First-principles data

According to SevenNet-0 (machine-learned potential), a neutral B vacancy (site 1 of 2) in TiWB2 (Amm2) (28-atom cell, from the pure elements) has a formation energy E_f of 1.82 eV.